dimerized Si(100)-(2×1) with one terminal Si-H bond per dimer atom, etch step (*Si)2(*SiH)CF + HF(g) → (*Si)2CHF + *SiHF (HF breaking the C-Si dimer bond; C in place of the reacting Si atom), 1.18 nm² slab model by r2SCAN+rVV10 (remark: not checked against measurements) -> E_ads of the reactant (negative if bound) -0.41 eV
amorphous SiO2 with 4.1 F per nm², etch step (*O)SiF3 + CF3(g) → *OCF3 + SiF3(g) (CF3• breaking the last Si-O back bond, from the O side; once the site has reacted with 2 HF), at a site where one Si atom starts bonded to F at 1.56, F at 1.57, F at 1.57, O at 1.60 Å, 1.45 nm² cell by RPBE//r2SCAN+rVV10 (remark: not checked against measurements; one patch of a glass that a learned potential made; one site of one small amorphous model; the surface is metastable, as it has a lower form) -> reactant adsorption energy before reaction (negative means binding) 0.23 eV, overall reaction energy, separated reactants to separated products 1.16 eV